First-principles data

formula, case, method, remark, result
tungsten at the [1-10] tilt Σ11 (113) symmetric coincidence-site-lattice grain boundary in FCC Rh, solute coverage of one atom per 0.84 nm², PBEsol, the same calculation in r2SCAN missed its lab check, energy change on moving the solute from a substitutional site in bulk Rh to the most stable segregation site -0.01 eV
low-k organosilicate glass (SiCOH) with a 1:3 CH3:Si ratio (Si₃₀C₁₀O₅₅H₃₀ supercell), "reaction Si-O + H2 → Si-H + H-O of one molecule with one Si-O bond, for one 1.63 Å Si–O bond chosen for its low-energy transition state, attacked Si coordinated by 4 O, leaving O by 2 Si, Si–O–Si angle 126°", transition-state theory on r²SCAN+rVV10, not checked against measurements; the glass is a bond-switching model; no tunnelling or back reaction, "common logarithm of the preexponential factor A in s⁻¹ (T = 25 °C, zero-point contribution included) 9.5; log₁₀ k (k in s⁻¹, from the reactant complex, 400 °C) -7.5; log10 of the reaction rate per bond in s⁻¹ at 400 °C, in equilibrium with the gas at 1 bar -9.8; common logarithm of the preexponential factor A in s⁻¹ (T = 400 °C, zero-point contribution included) 9.4; log₁₀ k (k in s⁻¹, from the reactant complex, 900 °C) -0.5; log10 of the reaction rate per bond in s⁻¹ at 900 °C, in equilibrium with the gas at 1 bar -2.7"
"atomic F adsorbed on TiN(111), with a full layer of F in the places of the next N", coverage 1.08 per nm², rev-vdW-DF2, an idealized termination; a bond of the surface opens, "min. d(F–Ti), adsorbate F to surface Ti 2.01 Å"
polar o-ZrO₂ with 6.25% of the cations replaced by Al and 1.56% of the O sites left vacant as compensation, "film orientation (001), biaxial strain -2%, alloy model: one Zr₃₀Al₂O₆₃ SQS, domain state: single, tensor axes: 1 = long axis, 3 = P direction from the fluorite reference", r2SCAN, not checked against measurements, C44 64 GPa; C55 57 GPa; C66 107 GPa